{"formula": "tetragonal Al3NAs2", "sg": "I-4m2, tetragonal", "case": "at p = 4 GPa", "xc": "WC", "average volume per atom [Å³ per atom]": 17.1}
{"formula": "orthorhombic LaZnGa", "sg": "Ima2, orthorhombic", "xc": "vdW-DF2", "remark": "doubtful: it includes the strain energy of another functional's geometry", "E_form [eV atom⁻¹]": -0.45}
{"formula": "cubic CaLaCoGa", "sg": "F-43m, cubic", "xc": "HSEsol", "remark": "not the ground state", "B0 [GPa]": 49}
{"formula": "monoclinic PtTa2S4Se2", "sg": "C2/m, monoclinic", "xc": "r2SCAN", "remark": "doubtful: it includes the strain energy of another functional's geometry", "E_form [eV atom⁻¹]": -0.94}
{"formula": "trigonal MgTiTeO6", "sg": "P312, trigonal", "xc": "PBEsol", "B0 [GPa]": 122}
{"formula": "rhombohedral FrKBr2", "sg": "R-3m, rhombohedral", "xc": "HSE06+BSE", "binding energy of the lowest zero-momentum exciton [eV]": 0.717, "lowest bright exciton energy [eV]": 4.394, "index of refraction at 589 nm (excitons included)": 1.815}
{"formula": "trigonal ordered PbGe3.5Si1.5", "sg": "P3m1, trigonal", "xc": "vdW-DF3-opt2", "theoretical Eg [eV]": 0.00}
{"formula": "tetragonal BeZn3O4", "sg": "P-4m2, tetragonal", "xc": "r2SCAN+D3(BJ)", "E_form [eV atom⁻¹]": -1.89}
{"formula": "tetragonal CdIn2SiN4", "sg": "I-42m, tetragonal", "xc": "MACE-MPA-0 (machine-learned potential)", "remark": "without LO-TO splitting", "highest-frequency Γ mode without LO–TO splitting [cm⁻¹]": 720}
{"formula": "ZrTi3Au4", "sg": "P4mm", "xc": "PET-MAD-S 1.6 (machine-learned potential)", "B0 [GPa]": 128}
{"formula": "RbYSTe", "sg": "R3m", "xc": "HISS", "B0 [GPa]": 38}
{"formula": "RbScTe2", "sg": "P63/mmc", "case": "-0.8% biaxial strain in the (0001) plane", "xc": "r2SCAN", "length of lattice vector a [Å]": 4.292, "cell parameter along the c axis [Å]": 17.00, "crystallographic density Dx [g/cc]": 4.720, "avg. NN distance rNN [Å]": 3.124, "minimum first-shell coordination distance d_min of Sc [Å]": 2.960, "maximum first-shell Sc–neighbour separation r_max [Å]": 2.960}
{"formula": "BiMoN3", "sg": "Cmcm", "case": "-1% biaxial strain in the (001) plane", "xc": "mBJ", "theoretical Eg [eV]": 0.71}
{"formula": "monoclinic ordered GeS0.4Te0.6", "sg": "Cm, monoclinic", "xc": "PBEsol", "E_form [eV atom⁻¹]": -0.15}
{"formula": "hexagonal ordered In1.5Al0.5O3", "sg": "P-6m2, hexagonal", "case": "+1.6% [11-20] uniaxial strain, lateral dimensions fixed", "xc": "DD-r2SCANH", "theoretical minimum direct band gap [eV]": 3.913}
{"formula": "AgIn2", "sg": "P63/mmc", "lab value": "AgIn2 (C16, I4/mcm): band gap = 0 eV (a metal, no gap)", "xc": "HSEsol", "theoretical Eg [eV]": 0.00}
{"formula": "tetragonal ordered Zr3ZnAl0.5In1.5", "sg": "I4mm, tetragonal", "case": "keeping the Ti6Zn2AlIn3 lattice", "xc": "PBEsol", "lowest ω_opt(Γ) (< 0 if imaginary) [cm⁻¹]": 98.43}
{"formula": "tetragonal Ti2VBi", "sg": "P4/mmm, tetragonal", "xc": "HSE06", "lowest ω_opt(Γ) (< 0 if imaginary) [cm⁻¹]": 138.3}
{"formula": "rhombohedral SbGeSi6", "sg": "R3, rhombohedral", "xc": "PBEsol", "electronic DOS in a window of about ±0.2 eV centered on the Fermi energy [states/eV per atom]": 0.328, "modulus of rigidity (Hill average) [GPa]": 33.37, "Young's modulus E in the Hill approximation [GPa]": 86.66, "elastic stiffness c11 [GPa]": 102.5, "elastic stiffness c12 [GPa]": 49.38, "elastic stiffness c13 [GPa]": 53.12}
{"formula": "BeZn4Se5", "sg": "I-4", "xc": "PBEsol", "theoretical Eg [eV]": 1.72}
{"formula": "tetragonal In2Al", "sg": "I4/mcm, tetragonal", "xc": "r2SCAN", "remark": "without LO-TO splitting", "highest-frequency Γ mode without LO–TO splitting [cm⁻¹]": 349}
{"formula": "orthorhombic Sc4Sb2AsTe", "sg": "Cmmm, orthorhombic", "xc": "PBEsol", "average volume per atom [Å³ per atom]": 23.3}
{"formula": "NaAl2S3I", "sg": "Cm", "case": "-2.25% biaxial strain in the (001) plane", "xc": "MACE-MPA-0 (machine-learned potential)", "average volume per atom [Å³ per atom]": 26.1}
{"formula": "monoclinic Ga2AlSbTe3", "sg": "Cm, monoclinic", "case": "keeping the Ga2AlAsTe3 lattice", "xc": "PBEsol", "remark": "without LO-TO splitting", "highest-frequency Γ mode without LO–TO splitting [cm⁻¹]": 374}